SiGe (F-43m) with Cd on 1.56% of the Ge sites (3.7×10²⁰ cm⁻³), ordered alloy, periodic array of neutral dopants, at the undoped r2SCAN lattice, no spin-orbit coupling; LAK on r2SCAN geometries (remark: not checked against measurements; its carriers are neither clearly free nor bound; the valence band edge is ill-defined); energy shift on doping of the lowest component of the split valence band maximum in the minority-spin channel: -0.229 eV; host VBM character of the lowest VBM-derived minority-spin level: 50 %; energy of the second-lowest minority-spin VBM-derived level relative to the undoped VBM: 0.376 eV; minority-spin spectral weight carried by the second-lowest level arising from the splitting of the valence band maximum (VBM): 48 %
diamond (C), substitutional Au atom, charge -1, spin 1, about C3v symmetry, nucleus: C with 4 C at 1.48 to 1.57 Å, 2.55 Å from the atom with the most spin, mean of 3 alike; r2SCAN on HSE06 geometries; Voronoi atomic spin population ρ: 0.015 electrons
BiSbTe$_3$ (space group P2/m), C dopant on a Sb site, an ordered alloy, in the growth that favours it most, with chemical potentials relative to the elements of 0 eV for C and -0.33 eV for Sb; r2SCAN+rVV10 with HSE06 band edges (remark: an unsure finite-size correction; not checked against measurements); defect formation energy of the +1 charge state for E$_F$ at the valence band edge: 3.83 eV; defect formation energy of the 0 charge state for E$_F$ at the valence band edge: 4.08 eV; defect formation energy of the -1 charge state for E$_F$ at the valence band edge: 4.50 eV; formation energy (E$_F$ = E$_g$/2): 4.08 eV
Ni at the grain boundary of a Σ3 (112)[1-10] symmetric tilt bicrystal of fcc Rh, substituting for Rh, 2.83 solute atoms per nm²; PBEsol (remark: the functionals differ on the solute's moment); moment on the Ni solute atom: 0.00 Bohr magnetons
clean (110)-oriented GaAs surface, C atom (bonded to 3 H and C; one of 3 alike) of intact adsorbed GaEt3, coverage 0.74 per nm²; PBEsol ΔSCF on r2SCAN+rVV10 geometries (remark: its lab check passed, but had no case like this; at best metastable, as a reacted form is lower); C 1s binding energy (referenced to the vacuum level of the adsorbate-free surface, calibrated to one measured line): 289.08 eV
a-GaZnO (Ga:Zn = 1:2), Ga atom (with a share of the trapped electrons; neighbours O at 1.84, 1.89 and 1.96 Å; nearest metal Zn at 2.52 Å; 1.59 Å from the defect) at an O vacancy holding one H (charge -1; as H on metal; the missing O was bonded to 1 Ga and 2 Zn; nearest metals Zn at 1.4 Å, Ga at 1.6 Å, Zn at 2.3 Å, Zn at 3.2 Å and Zn at 3.3 Å); r2SCAN (remark: a learned potential made the glass; metals trap two of the electrons, and in HSE06 such forms are almost never as stable as charge +1); gain ΔN$_s$ in sphere-integrated s-state occupation, referenced to the same atom in the defect-free system: 0.10
As$_2$Se$_3$ glass, reaction As-Se + H2 → As-H + H-Se of one molecule with one As-Se bond, at one 2.44 Å bond picked for a low transition state, with the attacked As bonded to 3 Se, and the leaving Se to 2 As at an angle of 84° to the bond, with the molecule beside it, before it reacts; r2SCAN+rVV10 (remark: a learned potential made the glass); d(As–Se) between the attacked and leaving atoms: 2.44 Å; distance between the attacked As and the attacking H of the molecule: 3.70 Å; H(attacking)–H(transferred) distance: 0.75 Å; Se(leaving)–H(transferred) distance: 3.11 Å
intermediate for Sn-O bond breaking in aqueous HCl etching of SnO$_2$ (cluster model Sn(OH)$_2$F-OSn(OH)$_3$), 3 further explicit waters, etchant at 1 mol/L, its parts already together, a path on which the metal first binds the new group; at this point: with the bond whole and a new group other than water on the metal; ωB97M-V/SMD//B3LYP-D4; Wiberg bond order (WBO) of the tin–oxygen bond to the leaving group: 0.39; intrinsic atomic orbital (IAO) charge on the Sn center: 1.88 e; IAO charge on the leaving O: -0.86 e; Sn-Cl WBO (newly formed bond): 0.65
α-cristobalite SiO$_2$(101) with a surface NH$_2$ density of 4.9 nm⁻², etch step (*O)2SiF2 + H2O(g) → (*O)SiF2(OH) + *OH (H2O breaking the Si-O back bond; once the site has reacted with 1 HF), 1.63 nm² cell; HSE06-D3(BJ)//r2SCAN+rVV10 (remark: the surface is metastable, as it has a lower form); calculated thin-slab energy gap before the reaction step, taking surface states into account: 6.05 eV; pre-reaction highest occupied energy level of the slab with respect to vacuum: -6.88 eV; position of the slab's lowest empty level prior to reaction, with the vacuum level set to zero: -0.83 eV; calculated thin-slab band gap including surface states with the products adsorbed: 5.86 eV
GeTe (space group R3m), polar rhombohedral structure, in compression along [2-1-10], other stresses relaxed; PBEsol (remark: not checked against measurements; in r2SCAN an instability sets in before the peak); first-peak true compressive stress of the perfect crystal: 11.8 GPa; compressive engineering strain at peak stress: 15 %
interstitial F in a-InGaZnO$_4$ cooled at a rate of 270 K ps⁻¹, charge -1, as a fluoride ion, with F bonded to Ga at 1.97 Å, In at 2.18 Å; r2SCAN (remark: a learned potential made the glass); ω$_{max}$ of the defect (harmonic, host fixed): 423 cm⁻¹; Bader effective charge of that F: -0.81 e
Al(CH$_3$)$_3$* → Al(CH$_3$)$_2$* + CH$_3$* on CH$_2$CHCH$_2$-precovered (2.9 nm⁻²) Al/Ir-terminated IrAl(110), 1.02 nm² cell; harmonic transition-state theory on optB88-vdW//rev-vdW-DF2 (remark: the same calculation in rev-vdW-DF2 missed its lab check on clean surfaces' barriers; a bond is so stretched that an adsorbate may be little more than its pieces; an adsorbed state may be short-lived; it may split as it lands; no saddle, as the path falls straight to the products); log10 of the forward rate coefficient in s⁻¹ at 200 °C: 11.7; log10 of the forward rate coefficient in s⁻¹ at 300 °C: 11.8; log10 of the forward rate coefficient in s⁻¹ at 400 °C: 12.0
a-InGaO (In:Ga = 3:1), O atom (of those within 4 Å) whose 1s level changes most at an O vacancy (charge 0); HSE06 ΔSCF on r2SCAN geometries (remark: not checked against measurements; a learned potential made the glass; some sites may ionize in a larger cell; some sites aren't minima in HSE06; some sites include a lasting rearrangement of the glass); site-averaged O 1s CLS (28 sites, site BE minus mean O BE in the defect-free film): -0.02 eV; minimum ΔE$_B$(O 1s) over 28 sites, referenced to the mean for O in the defect-free film: -1.61 eV; XPS binding-energy shift of O 1s from the oxygen average in the defect-free film (highest value among 28 sites): 0.61 eV; O 1s ΔBE spread (1σ over 28 sites): 0.41 eV; ΔBE(O 1s) vs. the defect-free film's O mean, avg. of the 10 sites bonded to 2 In + 1 Ga: -0.05 eV; ΔBE(O 1s) vs. the defect-free film's O mean, avg. of the 3 sites bonded to 2 In + 2 Ga: 0.14 eV
surface reaction cyclo[C(CC)CCHCHCH]* → CCHCHCHCCC* over the Al/Ru-terminated (110) plane of RuAl; RPBE//rev-vdW-DF2 (remark: not checked against measurements); energy of reaction with all species adsorbed separately: -0.07 eV
Ru(C2H5)Cp(CO)2 adsorbed on Ru(10-15) precovered with 8.9 O per nm², 1.69 nm² cell; rev-vdW-DF2 (remark: the layer rearranges into a higher form than its reference, and a lower one may exist; the layer has a lower arrangement that the search missed; the search may have missed a lower arrangement of the layer); nearest-neighbor distance from adsorbate Ru to surface Ru: 2.70 Å; smallest bond length between C of the adsorbate and Ru of the surface: 2.04 Å; smallest bond length between O of the adsorbate and Ru of the surface: 2.29 Å; length of the longest Ru-C bond within the adsorbed species: 2.35 Å; length of the longest C-C bond within the adsorbed species: 1.51 Å; length of the longest C-O bond within the adsorbed species: 1.21 Å
H$_2$SO$_4$-assisted hydrolysis of the Si–N bond in the silicon nitride cluster model Si(OH)$_3$-NHSiH$_3$ in aqueous solution, 3 further explicit waters, etchant at 1 mol/L, its parts already together, associative path; ωB97M-V/C-PCM//B3LYP-D4 (remark: this method missed its lab check); free energy of the pre-reaction complex with respect to the isolated reactants at 25 °C: 3.9 kJ/mol
a shorted capacitor of polar (Pca21) Hf0.5Zr0.5O2 (001) between W(110) electrodes, 8 cation planes thick, ordered alloy, bcc W strained to fit the film, single domain, polarization counted from cubic fluorite, with Ge in place of all the outermost cations at its top interface, polarized away from the top interface, at the interface that the polarization points toward; r2SCAN+rVV10 (remark: not checked against measurements; an interface reacted); interfacial O–W contact density (O in the film, W in the electrode): 8.8 per nm²; shortest distance from a film oxygen atom to an electrode tungsten atom: 2.01 Å; mean separation of film O and electrode W atoms in contact across the interface: 2.08 Å; interfacial Zr–W contact density (Zr in the film, W in the electrode): 15.1 per nm²; shortest distance from a film zirconium atom to an electrode tungsten atom: 2.86 Å; mean separation of film Zr and electrode W atoms in contact across the interface: 3.29 Å
RuTi (space group Pm-3m), Cr migration by the vacancy mechanism, on Ti's site, paired with a vacancy of Ti, rich limits set by the pure elements or spontaneous vacancies, ignoring other compounds; PBEsol on r2SCAN geometries (remark: the same calculation in r2SCAN missed its lab check; an upper bound; diffusion in real samples may be far faster); diffusion activation energy at the equilibrium vacancy concentration under Ru-rich conditions: 4.83 eV; diffusion activation energy at the equilibrium vacancy concentration under Ti-rich conditions: 6.34 eV
atom of ruthenium replacing aluminum at the coincidence interface joining the (111) face of Al$_3$Sc to the (0001) face of titanium, most stable site, one solute atom per 0.87 nm², matched at 1:4 surface cells, rotated by 0°, Ti strained by -1.6% and -1.6%; r2SCAN (remark: an idealized interface, with no sites tried inside the Ti); smallest Ru-Al spacing around the Ru solute: 2.76 Å; smallest Ru-Sc spacing around the Ru solute: 2.78 Å; Voronoi volume of the Ru solute: 15.9 Å3
TiSi$_2$ (space group Cmcm), Cl bound to the Si vacancy, the lowest of the inequivalent Si sites, Cl next to 4 Ti and 8 Si, including the vacancy's formation, Cl taken from HCl with release of H2, removed Si referred to the pure element; PBEsol on rescaled r2SCAN geometries (remark: not checked against measurements); dissolution energy neglecting zero-point vibrations: 3.20 eV; solution energy with zero-point vibrational energy (ZPVE) evaluated at the r2SCAN level: 3.18 eV
cubic Sc$_2$O$_3$, Au interstitial defect; DD-RSH-CAM (remark: a lower state may be missing; the carriers may be the host's own; a charge may not be stable; a further charge may be stable; this method missed its lab check); highest stable defect charge state: 5 e
gaseous AsCl3, name: arsenic trichloride; binary-encounter-Bethe (BEB) theory on Hartree-Fock orbitals with an ωB97M-V threshold (remark: this method missed its lab check); maximum total EI cross section: 12.3 Å²
first intermediate in H$_3$PO$_4$-induced Si–O bond rupture in water for a Si(OH)$_3$–OSiH$_3$ cluster representing SiO$_2$, 2 further explicit waters, etchant at 1 mol/L, associative path; at this point: adduct; ωB97M-V/SMD//B3LYP-D4; Wiberg bond order (WBO) of the silicon–oxygen bond to the leaving group: 0.60; intrinsic atomic orbital (IAO) charge on the Si center: 1.88 e; IAO charge on the leaving O: -1.04 e
rhombohedral BaTiO$_3$, Pb dopant on a Ti site, in the growth that favours it most, with chemical potentials relative to the elements of -1.38 eV for Pb and -8.87 eV for Ti; r2SCAN with HSE06 band edges (remark: not checked against measurements); defect formation energy of the 0 charge state for E$_F$ at the valence band edge: 0.25 eV; defect formation energy of the -1 charge state for E$_F$ at the valence band edge: 3.33 eV; defect formation energy of the -2 charge state for E$_F$ at the valence band edge: 6.05 eV; formation energy (E$_F$ = E$_g$/2): 0.25 eV